| Crystal | Symmetry | System | Functional | Remark | Result |
|---|---|---|---|---|---|
| Mo₂N | I4₁/amd, No. 141 | Na diffusing interstitially | r2SCAN | not checked against measurements; the host's order may not be its lowest; the perfect host can distort, which makes this less sure; the ideal crystal is unstable in this method | Em (3D) 0.73 eV; formation energy of the highest transition state for Na migration, referenced to bulk Na 7.00 eV |
| the gas-phase ion-pair formation e⁻ + Sc(NH2)(OEt)2 → Sc(NH2)(OEt)⁺ + OEt⁻ + e⁻ | - | - | r²SCAN-D4//ωB97X-D3(BJ) | not checked against measurements | reaction threshold energy from thermochemistry at 0 K 8.84 eV |
| a 2-atom Sn cluster on Pt(111) | - | lowest form found, unreacted with the surface | PBEsol | the same calculation in r2SCAN+rVV10 missed its lab check | binding energy per atom relative to isolated adatoms (positive = bound) -0.11 eV; adatom detachment energy (one atom, final state an isolated adatom) -0.22 eV |
| OsSi | Pm-3m | free-standing 1.1 nm thick (111) film, 13 atomic layers, both faces Si-terminated | RPBE on rescaled r²SCAN geometries | not checked against measurements | E − E_bulk per atom (0 K, μ of excess atoms set to that of diamond-cubic Si) 0.182 eV atom⁻¹; excess energy per unit nominal surface area at 0 K with diamond-structure silicon as the reference for surplus atoms 1.24 J/m² |
| clean wz-ZnO(101̄0) surface | - | ordered monolayer of the sulfonic acid C10H5F17O3S (R-SO3H → RSO3* + H*, R = 1H,1H,2H,2H-perfluorodecyl, H* on a surface anion), surface density 2.98 molecules per nm², 1 in each cell | r²SCAN+rVV10 on rev-vdW-DF2 geometries | not checked against measurements | reaction energy per molecule relative to the uncoated surface and gas-phase molecules (negative = favorable) -3.84 eV |
| vacant O site with 2 N occupying 2 adjacent O sites, near the amorphous HfO₂/amorphous In₂O₃ interface | - | in the amorphous HfO₂, 5.4 Å away from interface 1 | HSE06 | one site in one model; involves a charge at which two N have bonded as N2 or its anion; the defect moves or rebonds away from this site; this method missed its lab check | Fermi contact coupling of 14N at the atom carrying the most spin, charge state +5 5.6 MHz |
| thermal ALD of Ir on Ir(111) from Ir(hfac)(CO)2, then N2H4 | - | doses: 10 Pa for 2 s then 100 Pa for 10 s, with 5 s purges, hfac: hexafluoroacetylacetonate | a mean-field microkinetic model on rev-vdW-DF2 (worse than guessing on published processes) | this model missed its lab check; the model has no sink for the precursor's carbon, so any that stays limits growth; self-limited growth | net Ir deposition per ALD cycle at 400 °C 3.1 atoms/nm² |
| amorphous In-Zn-O with In:Zn = 5:1 | - | O atom (bonded to 3 In at 2.05 to 2.10 Å), quenched, defect-free, sample ID 7 | r2SCAN | such values missed their lab check; a learned potential made the glass | ¹⁷O quadrupolar coupling constant C_Q 4.58 MHz; asymmetry ηQ of the quadrupole coupling tensor 0.12 |
| amorphous In-Ga oxide (In:Ga = 1:1) | - | In atom (bonded to 6 O; to 5 O without the defect; 3.62 Å from the defect) at an O vacancy (charge +2; the missing O was bonded to 3 In and 1 Ga; nearest metals In at 2.4 Å, In at 2.4 Å, Ga at 2.5 Å, In at 2.6 Å and Ga at 3.1 Å) | LAK on r²SCAN geometries | such values missed their lab check, which had only other elements; a learned potential made the glass; includes a lasting rearrangement of the glass | indium-115 quadrupolar coupling C_Q 281 MHz |
| one adsorbed Pb atom on an Os(0001) substrate | - | - | r²SCAN+rVV10 | this method missed its lab check on barriers | lowest-barrier direction's hop activation energy 0.077 eV |
| fivefold site of ScF₃(100) | - | reaction Sc* + 3 F* + CH3CN(g) → Sc vacancy + ScF3(CH3CN)(g) at a top Sc atom (originally bonded to 5 F), 1.62 nm² surface cell | rev-vdW-DF2//r²SCAN+rVV10 | not checked against measurements; includes a rearrangement of the surface; the vacancy's form may be peculiar to r2SCAN+rVV10 | overall reaction energy per atom removed 3.81 eV |
| quartz (SiO₂) | P3₂21, No. 154 | K interstitial defect next to C substituting for O (Kᵢ–C_O), charge 0, spin 1/2, about C1 symmetry, nucleus: C with 3 Si at 1.82 to 1.84 Å, part of the defect and with the most spin | DD-PBE0 on HSE06 geometries | - | carbon-13 contact hyperfine coupling 69.9 MHz; anisotropic ¹³C HFC A_aniso (A∥ = A_iso + 2A_aniso) 69.1 MHz; ∫(ρ↑ − ρ↓) dV over the atom's Voronoi cell 0.837 electrons |